Formula, System, Functional, Remark, Result
amorphous SiO₂ bearing 4.1 OH groups per square nanometer, "C atom (in C2H7OSi; bonded to 3 H and Si; one of 2 alike) of the adsorbed product of the step O-SiMe2(NMe2)* + H2O → O-SiMe2(OH)* + HNMe2 (earlier: SiMe2(NMe2)2 binds at O-H and loses NMe2 as HNMe2), coverage 0.69 × 10¹⁴ cm⁻²", r2SCAN ΔSCF on r2SCAN+rVV10 geometries, "its lab check passed, but had no case like this; one small patch, and a learned potential made the glass; the surface is metastable, as it has a lower form; the product may have lower forms", "C 1s BE (vs. E_vac of the adsorbate-free surface, one-point calibration to experiment) 289.94 eV"
pristine Ru(0001), "C atom (bonded to 3 H and C; one of 2 alike) of intact adsorbed AlMe2(OiPr), coverage 0.99 × 10¹⁴ cm⁻²", r2SCAN ΔSCF on r2SCAN+rVV10 geometries, "its lab check passed, but had no case like this; at best metastable, as a reacted form is lower", "C 1s core-level binding energy (CLBE, Fermi-level reference, aligned to one measured peak) 284.76 eV"
bare Mo(110), "C atom (bonded to 2 O and C, and to Mo of the surface) of intact adsorbed tBuCOOH, coverage 0.89 per nm²", r2SCAN ΔSCF on r2SCAN+rVV10 geometries, "its lab check passed, but had no case like this", "C 1s core-level binding energy (CLBE, Fermi-level reference, aligned to one measured peak) 286.43 eV"